Computed values

At the PBEsol on HSE06 geometries level, a substitutional Hf impurity at the In site paired with a vacant In site (Hf_In–Va_In) in bixbyite In₂O₃ (charge -1, spin 1/2, on the In site with 6 O at a mean 2.18 Å and the In site with 6 O at a mean 2.19 Å, about C1 symmetry, nucleus: In with 6 O at 2.06 to 2.30 Å, 2.3 Å from the atom with the most spin) (remark: this charge is never the stable one) shows a quadrupole coupling eQVzz/h of ¹¹⁵In of 100 MHz and a net spin on the atom (in its Voronoi cell) of -0.005 electrons.
According to DD-PBE0 on HSE06 geometries, a substitutional In impurity at the Hf site paired with a substitutional Nb impurity at the Hf site (In_Hf–Nb_Hf) in baddeleyite-type HfO₂ (charge +1, spin 1/2, about C1 symmetry, nucleus: In with 7 O at 2.09 to 2.34 Å, part of the defect, 2.21 Å from the atom with the most spin) has a quadrupole coupling eQVzz/h of ¹¹⁵In of 108 MHz and a net spin on the atom (in its Voronoi cell) of -0.004 electrons.